Relaxed structures from a DFT study of Be on In's site next to N on P's site in InP (F-43m)

They can include metastable forms, forms that only their symmetry keeps from distorting, and reference structures, such as a clean host or a free molecule. Many lattices were held, and may come from another functional. Learned potentials proposed many of the starting structures, and made any amorphous part.

A supercell with the defect (1 Be, 31 In, 1 N and 31 P atoms, charge +2, net moment 1 μB), relaxed in r2SCAN:
64
Lattice="0 0 11.8134 0 11.8135 0 -11.8135 0 0" pbc="T T T"
In -5.948 0.008 0.008
In -3.041 2.892 0.012
In -8.859 2.991 0.004
In -8.827 8.818 0.026
Be -11.279 5.823 0.084
In -3.236 9.144 0.31
N -0.932 5.481 0.426
P -10.331 7.281 1.353
P -4.452 1.426 1.514
P -10.322 1.487 1.472
P -7.351 4.412 1.494
P -1.575 4.438 1.469
P -4.478 7.354 1.509
P -7.394 10.336 1.48
P -1.409 10.337 1.506
In -11.8 2.99 2.916
In -8.858 5.902 2.916
In -11.759 8.741 2.884
In -2.933 0 2.99
In -5.923 2.924 2.983
In -3.039 5.895 3.016
In -5.944 8.884 2.983
In -8.88 11.809 2.954
P -7.41 1.461 4.445
P -1.452 1.496 4.411
P -10.322 4.435 4.419
P -7.393 7.374 4.419
P -1.472 7.358 4.394
P -10.36 10.299 4.399
P -4.425 10.334 4.437
P -4.452 4.392 4.481
In -11.786 0.035 5.872
In -5.912 0.007 5.9
In -2.932 2.917 5.907
In -8.88 2.952 5.912
In -11.812 5.91 5.862
In -5.947 5.898 5.898
In -2.926 8.848 5.853
In -8.843 8.873 5.87
P -10.361 1.507 7.421
P -4.425 1.469 7.386
P -7.394 4.427 7.384
P -1.409 4.401 7.384
P -10.294 7.333 7.366
P -4.432 7.421 7.359
P -7.39 10.344 7.376
P -1.503 10.363 7.358
In -3.236 5.598 8.577
In -11.485 9.166 8.554
In -8.844 0.036 8.847
In -5.944 2.924 8.836
In -5.931 8.871 8.849
In -2.926 0.054 8.872
In -8.827 5.881 8.903
In -11.759 3.022 8.979
P -7.394 1.487 10.346
P -7.362 7.4 10.321
P -4.432 10.36 10.299
P -1.473 1.513 10.362
P -4.478 4.399 10.365
P -10.331 4.554 10.439
P -10.295 10.355 10.388
In 0.001 0.045 11.811
In -5.957 5.914 11.806

A supercell with the defect (1 Be, 31 In, 1 N and 31 P atoms, charge +2, net moment 1 μB), relaxed in HSE06:
64
Lattice="0 0 11.8134 0 11.8135 0 -11.8135 0 0" pbc="T T T"
In -5.95 0.012 0.009
In -3.037 2.891 0.01
In -8.86 2.993 0.003
In -8.826 8.819 0.025
Be -11.271 5.812 0.094
In -3.252 9.161 0.323
N -0.916 5.458 0.449
P -10.328 7.284 1.352
P -4.452 1.428 1.513
P -10.322 1.487 1.471
P -7.352 4.415 1.492
P -1.576 4.419 1.488
P -4.479 7.356 1.509
P -7.394 10.337 1.48
P -1.411 10.341 1.507
In -11.799 2.979 2.928
In -8.86 5.904 2.914
In -11.756 8.744 2.883
In -2.934 0.002 2.992
In -5.923 2.926 2.981
In -3.036 5.897 3.016
In -5.946 8.883 2.985
In -8.879 11.809 2.954
P -7.409 1.463 4.444
P -1.454 1.49 4.416
P -10.322 4.436 4.419
P -7.395 7.373 4.418
P -1.472 7.363 4.392
P -10.36 10.301 4.4
P -4.426 10.334 4.437
P -4.452 4.394 4.479
In -11.787 0.032 5.875
In -5.912 0.008 5.899
In -2.935 2.914 5.905
In -8.879 2.953 5.911
In -5.949 5.898 5.895
In 0 5.912 5.859
In -2.923 8.849 5.853
In -8.841 8.873 5.868
P -10.36 1.507 7.419
P -4.426 1.469 7.387
P -7.393 4.427 7.383
P -1.411 4.4 7.379
P -10.293 7.335 7.363
P -4.435 7.422 7.354
P -7.388 10.345 7.375
P -1.5 10.36 7.361
In -3.252 5.584 8.558
In -11.475 9.17 8.55
In -8.841 0.038 8.847
In -5.947 2.922 8.838
In -5.93 8.871 8.849
In -2.924 0.054 8.872
In -8.826 5.882 8.901
In -11.757 3.023 8.976
P -7.396 1.488 10.348
P -7.362 7.401 10.319
P -4.436 10.366 10.299
P -1.472 1.515 10.358
P -4.479 4.398 10.364
P -10.328 4.555 10.436
P -10.293 10.358 10.385
In 0 0.047 11.808
In -5.956 5.916 11.804

A supercell with the defect (1 Be, 31 In, 1 N and 31 P atoms, charge +2, net moment 1 μB), relaxed in PBEsol:
64
Lattice="0 0 11.8134 0 11.8135 0 -11.8135 0 0" pbc="T T T"
In -5.948 0.013 0.006
In -3.046 2.889 0.012
In -8.861 2.992 0.003
In -8.819 8.825 0.027
Be -11.245 5.823 0.084
In -3.258 9.167 0.327
N -0.865 5.435 0.472
P -10.32 7.292 1.353
P -4.457 1.426 1.517
P -10.325 1.491 1.472
P -7.355 4.415 1.493
P -1.567 4.419 1.488
P -4.485 7.354 1.513
P -7.391 10.344 1.481
P -1.409 10.344 1.512
In -11.808 2.97 2.938
In -8.86 5.905 2.915
In -11.756 8.744 2.883
In -5.93 2.925 2.982
In -3.047 5.894 3.018
In -5.948 8.886 2.984
In -8.882 11.811 2.952
In -2.938 11.811 2.991
P -7.414 1.463 4.444
P -1.461 1.482 4.424
P -10.325 4.435 4.416
P -7.397 7.375 4.418
P -1.471 7.358 4.387
P -10.361 10.302 4.397
P -4.43 10.334 4.439
P -4.457 4.389 4.481
In -2.925 8.848 5.849
In -11.786 0.028 5.879
In -5.916 0.008 5.899
In -2.937 2.914 5.909
In -8.881 2.955 5.909
In -5.948 5.901 5.895
In -0.001 5.911 5.859
In -8.844 8.876 5.868
P -4.439 7.425 7.348
P -10.361 1.51 7.417
P -4.43 1.468 7.387
P -7.391 4.426 7.376
P -1.409 4.395 7.376
P -10.287 7.33 7.359
P -7.392 10.347 7.374
P -1.504 10.361 7.359
In -11.47 9.173 8.547
In -3.257 5.58 8.553
In -8.844 0.039 8.845
In -5.947 2.923 8.835
In -5.93 8.874 8.847
In -2.925 0.058 8.872
In -8.819 5.88 8.895
In -11.756 3.024 8.976
P -7.397 1.49 10.346
P -7.363 7.403 10.317
P -4.439 10.372 10.295
P -1.471 1.519 10.362
P -4.485 4.395 10.366
P -10.32 4.553 10.428
P -10.287 10.362 10.39
In -0.001 0.047 11.81
In -5.96 5.917 11.803

A supercell with the defect (1 Be, 31 In, 1 N and 31 P atoms, charge +2, net moment 1 μB), relaxed in RPBE:
64
Lattice="0 0 11.8134 0 11.8135 0 -11.8135 0 0" pbc="T T T"
In -3.052 2.885 0.018
In -8.856 2.99 0.004
In -8.828 8.808 0.034
In -5.94 11.807 0.002
Be -11.316 5.852 0.056
N -1.014 5.578 0.33
In -3.197 9.095 0.288
P -10.343 7.261 1.34
P -1.581 4.501 1.405
P -4.454 1.414 1.522
P -10.322 1.49 1.471
P -7.348 4.409 1.498
P -4.484 7.348 1.513
P -7.397 10.335 1.482
P -1.398 10.327 1.505
In -11.807 3.034 2.872
In -8.856 5.903 2.916
In -11.752 8.73 2.881
In -5.924 2.918 2.988
In -3.052 5.888 3.022
In -5.94 8.889 2.985
In -8.885 11.806 2.957
In -2.923 11.805 2.99
P -7.415 1.457 4.449
P -1.443 1.519 4.388
P -10.322 4.435 4.416
P -7.392 7.375 4.425
P -1.472 7.351 4.39
P -10.366 10.294 4.401
P -4.418 10.332 4.442
P -4.455 4.385 4.493
In -11.789 0.044 5.864
In -5.91 0.005 5.901
In -2.923 2.917 5.915
In -8.885 2.95 5.914
In -11.812 5.907 5.862
In -5.94 5.905 5.913
In -2.918 8.843 5.857
In -8.851 8.87 5.88
P -10.365 1.507 7.427
P -4.418 1.464 7.388
P -7.397 4.426 7.385
P -1.399 4.402 7.394
P -10.298 7.321 7.376
P -4.414 7.421 7.375
P -7.389 10.342 7.377
P -1.5 10.364 7.357
In -3.196 5.62 8.625
In -11.511 9.137 8.582
In -8.85 0.027 8.849
In -5.94 2.921 8.831
In -5.925 8.872 8.847
In -2.918 0.05 8.877
In -8.828 5.873 8.912
In -11.752 3.027 8.991
P -7.392 1.482 10.345
P -7.361 7.401 10.319
P -4.414 10.346 10.298
P -1.472 1.516 10.369
P -4.484 4.394 10.372
P -10.297 10.344 10.398
P -10.343 4.568 10.461
In -11.81 0.044 11.812
In -5.96 5.913 11.807
